Calculated properties

| Formula | Symmetry | System | Functional | Valence band maximum below the vacuum level [eV] |
|---|---|---|---|---|
| HLa2LiO3 | #71 | (0 1 0)-oriented surface, 9.3 Å thin film | BLYP+D3 | 3.37 |